DFT results

NiAl (Pm-3m), free-standing 0.61 nm thick (110) film, 3 atomic layers, with 8.6 O atoms/nm² adsorbed in an ordered layer on the top face, 300 K, current along [001], by projection on atomic spheres / r2SCAN meta-GGA / ballistic conductance fraction on the O adatoms: 3.9 % / fraction of the ballistic conductance carried by layer 1 from the top (Al/Ni): 29.7 % / fraction of the ballistic conductance carried by layer 2 from the top (Al/Ni): 28.7 % / fraction of the ballistic conductance carried by layer 3 from the top (Al/Ni): 37.7 %
In-Ga-O in the amorphous phase (In:Ga at. ratio 3:1), O atom (bonded to 2 In and 1 Ga; 3.67 Å from the defect) at interstitial H (charge +1; as a hydroxyl; nearest metals Ga at 2.5 Å, In at 2.7 Å, Ga at 2.9 Å, Ga at 3.2 Å and In at 3.2 Å) / HSE06 on r2SCAN geometries (remark: such values missed their lab check; a learned potential made the glass) / ¹⁷O NMR quadrupolar coupling parameter C_Q: 2.92 MHz
Si(001)-2×1 with adsorbed H on all spectator sites, band of the bend of GeH bonded to two Si (the lower in wavenumber of 2 such; one mode per cell) at the reacting site after the step Cl* + H* → HCl(g) (with both atoms from the first of two neighbouring top atoms that aren't dimerised (SiH-Cl and GeH-H); each site atom also has an outer H), cell area 2.4 nm² / r2SCAN+rVV10 (remark: not checked against measurements; this method's intensities are noisy on Si and Ge, and weak ones by twofold or more; the product may have lower forms) / infrared intensity per cell for polarization perpendicular to the surface: 0.0 km/mol
amorphous In-Ga-Zn oxide (In:Ga:Zn = 2:2:1), O atom (bonded to 1 In and 2 Ga; 2.40 Å from the defect) at interstitial H (charge +1; as a hydroxyl; nearest metals Ga at 2.4 Å, In at 2.6 Å, In at 2.7 Å, In at 3.0 Å and Ga at 3.3 Å) / LAK on r2SCAN geometries (remark: such values missed their lab check; a learned potential made the glass; includes a lasting rearrangement of the glass) / ¹⁷O NMR quadrupolar coupling parameter C_Q: 5.11 MHz
substitutional N on an O site with added H near the amorphous Al2O3/amorphous InGaZn4O7 interface, 6.4 Å into the a-InGaZn4O7 from interface 1 / TASK (remark: one site in one model; shallow levels aren't counted; includes a wider rearrangement of the stack) / stable charge state at the a-InGaZn4O7 VBM: 4 e / thermodynamically stable charge state for EF at the a-InGaZn4O7 CBM: 0.00 e
wurtzite GaN with Yb on 8.33% of the cation sites, stress-free, one quasi-random Ga44Yb4N48 cell, single domain / r2SCAN meta-GGA (remark: not checked against measurements) / piezoelectric coefficient e33: 1.01 C m⁻² / piezoelectric coefficient e31: -0.46 C m⁻² / piezoelectric coefficient e15: -0.28 C m⁻² / thin-film piezoelectric stress constant e31,f (clamped): -0.78 C m⁻²
Nb2Se (C2/m, #12), relaxed using the r2SCAN functional, b the shortest axis and a the longest / LAK + Boltzmann transport with a constant mean free path (remark: the same calculation in r2SCAN missed its lab check) / orientation-averaged normal Hall coefficient at 295 K (low field, negative for n-type conduction): -6.47 ×10⁻¹⁰ m³/C
the aqueous cleavage of the Si-Cl bond of SiH3-Cl by HF, 3 further explicit waters, etchant at 1 mol/L, associative path / r2SCAN-D4/SMD//B3LYP-D4 (remark: this method missed its lab check) / relative Gibbs energy of the pre-reactive complex (25 °C, separated reactants as zero): 21.6 kJ/mol / free energy of activation from the separated reactants to the first transition state at 25 °C (Si–F bond formation with 2 hydrogen transfers): 22.6 kJ/mol / relative Gibbs energy of the intermediate adduct (25 °C, separated reactants taken as zero): 7.5 kJ/mol / Gibbs free energy of the product complex relative to the separated reactants at 25 °C: -13.6 kJ/mol